Calculated properties

1. AgIn5 (space group No. 65): r2SCAN meta-GGA interband imaginary permittivity ε″ at 0.5 eV 74, interband imaginary permittivity ε″ at 0.75 eV 98, interband imaginary permittivity ε″ at 1 eV 59, interband imaginary permittivity ε″ at 1.25 eV 43, interband imaginary permittivity ε″ at 1.5 eV 34, interband imaginary permittivity ε″ at 2 eV 14
2. SrNb6Sn6 (space group No. 191): r2SCAN meta-GGA interband imaginary permittivity ε″ at 0.5 eV 51, interband imaginary permittivity ε″ at 0.75 eV 55, interband imaginary permittivity ε″ at 1 eV 37, interband imaginary permittivity ε″ at 1.25 eV 28, interband imaginary permittivity ε″ at 1.5 eV 25, interband imaginary permittivity ε″ at 2 eV 18
3. ScRuRhSb (space group No. 216): r2SCAN meta-GGA interband imaginary permittivity ε″ at 3 eV 20, interband imaginary permittivity ε″ at 5 eV 13
4. Ni4GaGe3 (space group No. 26): r2SCAN meta-GGA interband imaginary permittivity ε″ at 0.5 eV 47, interband imaginary permittivity ε″ at 0.75 eV 41, interband imaginary permittivity ε″ at 1 eV 38, interband imaginary permittivity ε″ at 1.25 eV 27, interband imaginary permittivity ε″ at 1.5 eV 21, interband imaginary permittivity ε″ at 2 eV 17
5. ScPt2Ge (space group No. 194): r2SCAN meta-GGA interband imaginary permittivity ε″ at 0.5 eV 44, interband imaginary permittivity ε″ at 0.75 eV 19, interband imaginary permittivity ε″ at 1 eV 8.9, interband imaginary permittivity ε″ at 1.25 eV 28, interband imaginary permittivity ε″ at 1.5 eV 24, interband imaginary permittivity ε″ at 2 eV 12
6. Y2CdGe2 (space group No. 127): r2SCAN meta-GGA interband imaginary permittivity ε″ at 3 eV 20, interband imaginary permittivity ε″ at 5 eV 7.8
7. Rh2CuGa (space group P4/mmm): r2SCAN meta-GGA interband imaginary permittivity ε″ at 3 eV 14, interband imaginary permittivity ε″ at 5 eV 5.2
8. MgIr7 (space group Fm-3m): r2SCAN meta-GGA interband imaginary permittivity ε″ at 3 eV 13, interband imaginary permittivity ε″ at 5 eV 7.2
9. platinum ditelluride (PtTe2) (space group No. 186): r2SCAN+rVV10 interband imaginary permittivity ε″ at 0.5 eV 11, interband imaginary permittivity ε″ at 0.75 eV 22, interband imaginary permittivity ε″ at 1 eV 28, interband imaginary permittivity ε″ at 1.25 eV 26, interband imaginary permittivity ε″ at 1.5 eV 32, interband imaginary permittivity ε″ at 2 eV 23
10. HfZrGeC (space group P-6m2): r2SCAN meta-GGA interband imaginary permittivity ε″ at 3 eV 13, interband imaginary permittivity ε″ at 5 eV 8.8
11. HfPd2Pt (space group No. 139): r2SCAN meta-GGA interband imaginary permittivity ε″ at 0.5 eV 27, interband imaginary permittivity ε″ at 0.75 eV 20, interband imaginary permittivity ε″ at 1 eV 18, interband imaginary permittivity ε″ at 1.25 eV 17, interband imaginary permittivity ε″ at 1.5 eV 14, interband imaginary permittivity ε″ at 2 eV 15
12. Rh4AgZnGa2 (space group No. 123): r2SCAN meta-GGA interband imaginary permittivity ε″ at 3 eV 11, interband imaginary permittivity ε″ at 5 eV 6.4
13. MgAg2Au2 (space group No. 12): r2SCAN meta-GGA interband imaginary permittivity ε″ at 0.5 eV 32, interband imaginary permittivity ε″ at 0.75 eV 26, interband imaginary permittivity ε″ at 1 eV 29, interband imaginary permittivity ε″ at 1.25 eV 15, interband imaginary permittivity ε″ at 1.5 eV 11, interband imaginary permittivity ε″ at 2 eV 4.7
14. Mg14SiBi (space group No. 187): r2SCAN meta-GGA interband imaginary permittivity ε″ at 3 eV 6.1, interband imaginary permittivity ε″ at 5 eV 1.2
15. HfNiRh2 (space group No. 123): r2SCAN meta-GGA interband imaginary permittivity ε″ at 0.5 eV 25, interband imaginary permittivity ε″ at 0.75 eV 37, interband imaginary permittivity ε″ at 1 eV 39, interband imaginary permittivity ε″ at 1.25 eV 32, interband imaginary permittivity ε″ at 1.5 eV 21, interband imaginary permittivity ε″ at 2 eV 15
16. Sc2Mn3Ni (space group No. 194): r2SCAN meta-GGA interband imaginary permittivity ε″ at 3 eV 13, interband imaginary permittivity ε″ at 5 eV 7.3
17. YPd2Ga5 (space group Immm): r2SCAN meta-GGA interband imaginary permittivity ε″ at 0.5 eV 47, interband imaginary permittivity ε″ at 0.75 eV 43, interband imaginary permittivity ε″ at 1 eV 31, interband imaginary permittivity ε″ at 1.25 eV 30, interband imaginary permittivity ε″ at 1.5 eV 29, interband imaginary permittivity ε″ at 2 eV 28
18. AlB2-type DyGa2: r2SCAN meta-GGA interband imaginary permittivity ε″ at 3 eV 14, interband imaginary permittivity ε″ at 5 eV 10
19. Pt7InBi2P2 (space group No. 139): r2SCAN meta-GGA interband imaginary permittivity ε″ at 3 eV 12, interband imaginary permittivity ε″ at 5 eV 6.0
20. YAg5Zn7 (space group No. 44): r2SCAN meta-GGA interband imaginary permittivity ε″ at 0.5 eV 194, interband imaginary permittivity ε″ at 0.75 eV 92, interband imaginary permittivity ε″ at 1 eV 43, interband imaginary permittivity ε″ at 1.25 eV 25, interband imaginary permittivity ε″ at 1.5 eV 15, interband imaginary permittivity ε″ at 2 eV 8.6
21. Ag3TiSe4 (space group P-43m): r2SCAN+rVV10 interband imaginary permittivity ε″ at 0.5 eV 4.3, interband imaginary permittivity ε″ at 0.75 eV 0.48, interband imaginary permittivity ε″ at 1 eV 0.00, interband imaginary permittivity ε″ at 1.25 eV 1.6, interband imaginary permittivity ε″ at 1.5 eV 2.6, interband imaginary permittivity ε″ at 2 eV 0.26
22. Ti3Ru (space group No. 71): r2SCAN meta-GGA interband imaginary permittivity ε″ at 3 eV 19, interband imaginary permittivity ε″ at 5 eV 11
23. Th7Rh3 (space group No. 186): r2SCAN meta-GGA interband imaginary permittivity ε″ at 3 eV 12, interband imaginary permittivity ε″ at 5 eV 9.9
24. HfTi2Nb2 (space group No. 11): r2SCAN meta-GGA interband imaginary permittivity ε″ at 0.5 eV 135, interband imaginary permittivity ε″ at 0.75 eV 99, interband imaginary permittivity ε″ at 1 eV 67, interband imaginary permittivity ε″ at 1.25 eV 47, interband imaginary permittivity ε″ at 1.5 eV 32, interband imaginary permittivity ε″ at 2 eV 20
25. Sr2Ag4Ga3Al (space group No. 115): r2SCAN meta-GGA interband imaginary permittivity ε″ at 0.5 eV 89, interband imaginary permittivity ε″ at 0.75 eV 38, interband imaginary permittivity ε″ at 1 eV 27, interband imaginary permittivity ε″ at 1.25 eV 22, interband imaginary permittivity ε″ at 1.5 eV 24, interband imaginary permittivity ε″ at 2 eV 12
26. Cu2IrO6 (space group No. 58): r2SCAN meta-GGA interband imaginary permittivity ε″ at 3 eV 4.7, interband imaginary permittivity ε″ at 5 eV 2.3
27. Ca2LaAu3 (space group No. 123): r2SCAN meta-GGA interband imaginary permittivity ε″ at 0.5 eV 67, interband imaginary permittivity ε″ at 0.75 eV 45, interband imaginary permittivity ε″ at 1 eV 23, interband imaginary permittivity ε″ at 1.25 eV 15, interband imaginary permittivity ε″ at 1.5 eV 11, interband imaginary permittivity ε″ at 2 eV 6.0
28. Ca2Pt4Ge3Bi (space group No. 115): r2SCAN meta-GGA interband imaginary permittivity ε″ at 0.5 eV 71, interband imaginary permittivity ε″ at 0.75 eV 40, interband imaginary permittivity ε″ at 1 eV 29, interband imaginary permittivity ε″ at 1.25 eV 25, interband imaginary permittivity ε″ at 1.5 eV 19, interband imaginary permittivity ε″ at 2 eV 11
29. BaSrLa2Se4 (space group No. 10): r2SCAN+rVV10 interband imaginary permittivity ε″ at 0.5 eV 7.7, interband imaginary permittivity ε″ at 0.75 eV 3.9, interband imaginary permittivity ε″ at 1 eV 1.4, interband imaginary permittivity ε″ at 1.25 eV 1.0, interband imaginary permittivity ε″ at 1.5 eV 1.2, interband imaginary permittivity ε″ at 2 eV 1.7
30. NbIr5 (space group No. 65): r2SCAN meta-GGA interband imaginary permittivity ε″ at 3 eV 29, interband imaginary permittivity ε″ at 5 eV 10
31. WRh2Ir (space group No. 40): r2SCAN meta-GGA interband imaginary permittivity ε″ at 3 eV 43, interband imaginary permittivity ε″ at 5 eV 11
32. HfRu3Al2 (space group No. 123): r2SCAN meta-GGA interband imaginary permittivity ε″ at 3 eV 18, interband imaginary permittivity ε″ at 5 eV 11